Computed values

LaCdAsO (space group P4/nmm), start: PBE
functional: G0W0 from PBE
lowest direct quasiparticle gap from PBE-based G₀W₀: 1.85 eV
G₀W₀(PBE) offset ΔEg of the lowest direct gap above the bandgap: 0.00 eV